Simulation summary

Within r2SCAN+D4, Cd3Hg3Se2STe3 (Cm) is found to have a formation energy referenced to the R3m phases of CdHgSeTe and CdHgSTe of -0.692 meV per atom.